Computed values

[r2SCAN ΔSCF] 4H-silicon carbide in P6_3mc, complex formed by vanadium on the Si site and the C self-interstitial, 4H polytype, charge +3, on the Si site with 4 C at 1.88 to 1.89 Å, atom: V with 5 C at 1.85 to 2.10 Å and 3 Si at 2.45 to 2.55 Å, part of the defect (remark: such values missed their lab check, which had only other elements): initial-state component of the V 2p binding-energy shift, referenced to vanadium (V, not a vacancy) on the Si site, q = +1 = -0.04 eV